a-HfO₂ (6.7 OH/nm²), reaction O-H* + Hf(MeCp)2Me(OMe) → O-Hf(MeCp)2Me* + MeOH (Hf(MeCp)2Me(OMe) = methoxo(methyl)bis(methylcyclopentadienyl)hafnium), cell footprint 1.19 nm², gas pressure set to 10 Pa; transition-state theory on r2SCAN+rVV10 (remark: this method missed its lab check on sticking probabilities; a lower path may exist; one patch of a glass that a learned potential made); Arrhenius E_a of the reaction from the adsorbed state at 250 °C 0.87 eV; log10 of the forward prefactor in s⁻¹ at 250 °C, with the adsorbed state as the initial state 11.4; decadic logarithm of the rate coefficient in s⁻¹ for reaction out of the adsorbed state at 250 °C 3.0; log k_b (base 10, backward reaction, s⁻¹) at 250 °C 10.6; log10 of the reaction probability per impingement at T = 250 °C -2.6